Compound	System	Functional	Distance between the newly bonded Rh and Si atoms in the first product [angstrom]	Mayer bond order of the new Rh-Si bond in the first product	q<sub>Hirshfeld</sub>(Rh) in product 1 [e]	Newly formed H–C bond distance in product 2 [angstrom]	MBO(H–C) for the new bond in the second product
gas-phase silylation Rh(EtCp)(cod) + SiH4 → Rh(SiH3)(cod) + EtCpH	EtCpH: 1-ethylcyclopentadiene, cod: 1,5-cyclooctadiene	ωB97X-D3(BJ)	2.33	0.93	0.24	1.11	0.92